DFT results

interstitial oxygen near the 4H-SiC(1-100)/SiO2 interface, 0.0 Å into the 4H-SiC from interface 2, bonded to 2 Si at charge +1, bonded to 2 Si at charge -2 by HISS (remark: one site in one model; one charge is only metastable; its rebonding leaves an atom further out short of a bond; the defect moves or rebonds away from this site; its depth differs with its charge; the same calculation in HSE06 missed its lab check) → ε(0/-1) − E_VBM, 4H-SiC 3.95 eV